With HSE06, we obtain for 2H-MoTe$_{2}$ (monolayer, free-standing), defect: OH_Te (remark: the same atoms are lower as another defect; not checked against measurements) a formation energy when neutral (from O2 gas, H2 gas and solid Te) of -0.80 eV.

Calculations on gaseous ReH3 (name: rhenium trihydride) with B2GP-PLYP-D3(BJ)//ωB97X-D3(BJ) (remark: the singlet is spin-contaminated, so the true gap may differ much; a ground state's spin is unsure) yield an E$_{el}$(S = 0) − E$_{el}$(S = 2) of 0.45 eV.